Simulation summary

Calculations on intermetallic Y3Zn4Ga4 (C2/m, No. 12) with r²SCAN+D3(BJ) yield a near-Fermi-level density of states (DOS, window half-width ≈ 0.4 eV) of 0.237 states/eV per atom.
With MACE-MPA-0 (machine-learned potential), we obtain for a neutral zirconium vacancy (site 2 of 3) in ordered Zr1.5Ti0.5CSn (P3m1, No. 156) (32-atom cell, from the pure elements) an energy of formation of 4.28 eV.